First-principles data

Formula, Space group, Case, Functional, Remark, Ionization potential [eV], measured
CuAsSe2, -, "(100) film, about 8 Å thick (on the ordered crystal's own axes), with Sb for the outermost As", DFT-LDA, -, 4.86, -
monoclinic BaS4Ti (001) surface, C2/c, 13.9 Å thin film, SCAN+rVV10, -, 5.45, -
cubic HLaO (110) surface, F-43m, 7.9 Å thin film, DFT (PBEsol), -, 4.33, -
rhombohedral CdPb2S5Sn2 (11-20) surface, R-3m, 8.1 Å thin film, r2SCAN meta-GGA, -, 4.74, -
tetragonal AlMg2NaS4 (100) surface, I-42m, 15.0 Å thin film, OFR2, -, 5.87, -
monoclinic SrTa2O6 (strontium metatantalate), C2/m, "(010) surface, 7.7 Å thin film", r2SCAN meta-GGA, -, 6.65, -
rhombohedral As2AuCs5 (11-20) surface, R-3m, 6.1 Å thin film, DFT (PBEsol), -, 1.42, -
monoclinic Cr2F8MnZn (100) surface, C2/m, 3.4 Å thin film, HISS, not the ground state, 4.72, -
rhombohedral ClSbSe, R-3m, "free-standing 2D crystal, thickness of 5 layers", r2SCAN+D3(BJ), doubtful, 6.40, -
monoclinic AgGaSe3Zn (010) surface, Cm, 4.0 Å thin film, HSE06 hybrid DFT, -, 6.16, -
rhombohedral O7PV3 (11-20) surface, R3m, 8.0 Å thin film, HISS, -, 6.75, -
BeCd3S4, I-42m, "(100) surface, 8.4 Å film", DFT-LDA, -, 6.21, -
rhombohedral BeS2Se2Zn3 (11-20) surface, R3m, 9.5 Å thin film, HSE03, -, 6.41, -
marrite (AgAsPbS3), -, "(001) surface, 3.6 Å thin film", HSE06 hybrid DFT, -, 5.68, -
tetragonal Mg2O3Zn (100) surface, P4/nmm, 9.0 Å thin film, r2SCAN meta-GGA, -, 4.64, -
hexagonal AuCaSb (10-10) surface, P63mc, 12.1 Å thin film, r2SCAN meta-GGA, -, 4.08, -
orthorhombic Cd4S4SeZn (010) surface, Imm2, 6.1 Å thin film, r2SCAN meta-GGA, -, 5.86, -
orthorhombic As2GaIn (010) surface, Pmc21, 7.2 Å thin film, DFT-LDA, -, 5.09, -
SrAl2Te4, -, "(100) film, about 12 Å thick (on the ordered crystal's own axes), with Se for the outermost Te", TASK, -, 5.72, -
alpha-magnesium sesquicarbide (100) surface, -, 13.2 Å thin film, DFT-LDA, -, 4.73, -
monoclinic ScVO4 (scandium vanadate), P2/c, "(010) surface, 5.2 Å thin film", r2SCAN+rVV10, -, 8.10, -
tetragonal AsCuO4 (110) surface, I41md, 9.0 Å thin film, PBEsol+U, -, 7.86, -
monoclinic ZrF4 (zirconium tetrafluoride), P21/c, "(001) surface, 11.5 Å thin film", sX-LDA, -, 12.42, -
RbZnP, P-6m2, "(11-20) surface, 10.1 Å film", r2SCAN+D3(BJ), -, 3.58, -
orthorhombic As4In5P (010) surface, Imm2, 10.7 Å thin film, mBEEF, -, 5.29, -
ScPS4, -, "Pb substituting for Sc in a sheet, 1 in 6", HSE06 hybrid DFT, -, 6.86, -
monoclinic LiNaO2Zn (100) surface, C2/m, 5.3 Å thin film, r2SCAN meta-GGA, -, 3.97, -
AgBSe2, -, sheet, r2SCAN+D3(BJ), -, 5.80, -
MgZnO2, Pna21, "(100) surface, 14.1 Å film", DFT (PBEsol), -, 5.60, -
monoclinic HLaS2 (110) surface, P21/m, 10.1 Å thin film, optB88-vdW, -, 4.23, -
ZnO, Pnma, "(001) surface, 10.4 Å film", HLE16, -, 6.71, "ZnO (P63mc): ionisation energy 7.7 eV (hole-blocking layer, quoted as HOMO level)"
monoclinic F8SrY2 (001) surface, C2, 10.3 Å thin film, r2SCAN meta-GGA, -, 8.52, -